Simulation summary

La3Ni4Al2 (100) [C2/m], top layer half a plane of La, then Ni / DFT (r2SCAN) / work function Φ: 2.5 eV
Ca2MnAlO5 (101) [Ima2], top layer Mn, then CaO2 / DFT (r2SCAN) / work function Φ: 3.3 eV
Mg4RhPd [P4/mmm], (100) surface, ending in half a plane of Mg2Rh over Mg2Pd / DFT (r2SCAN) / work function Φ: 3.6 eV
TbCo4B (10-10) [P6/mmm], top layer Tb2Co2, then CoB / DFT (r2SCAN) / work function Φ: 3.6 eV